trigonal TiTe2(0001)/tetragonal InGaSb2(100) [zincblende (110)] interface
functional: r²SCAN+rVV10
shortest interatomic distance across the interface: 3.37 Å
interfacial dipole: 0.32 eV

monoclinic MoO2(010)/monoclinic In2Ge2O7(110) interface
functional: r²SCAN+rVV10
shortest interatomic distance across the interface: 1.87 Å
interfacial dipole: 1.08 eV

hexagonal WC(10-10)/cubic ZnRh2O4(110) interface
functional: r²SCAN+rVV10
shortest interatomic distance across the interface: 1.36 Å
interfacial dipole: 0.65 eV

Cmcm VB(010) on F-43m InSb(100)
functional: r²SCAN+rVV10
shortest interatomic distance across the interface: 2.65 Å
interfacial dipole: 0.32 eV

P41212 Ti5Si4(001) on P4/nmm BaHI(001)
functional: r²SCAN+rVV10
shortest interatomic distance across the interface: 3.02 Å
interfacial dipole: 0.37 eV

monoclinic Pt6Si5(001)/cubic LiCl(100) interface
functional: r²SCAN+rVV10
shortest interatomic distance across the interface: 2.45 Å
interfacial dipole: 1.37 eV

P63/mcm Mn5Ge3(0001) on P42/nmc ZrO2(101)
functional: r²SCAN+rVV10
shortest interatomic distance across the interface: 1.93 Å
interfacial dipole: -0.08 eV

cubic Bi12SiO20(110)/cubic C(110) interface
functional: r²SCAN+rVV10
shortest interatomic distance across the interface: 1.35 Å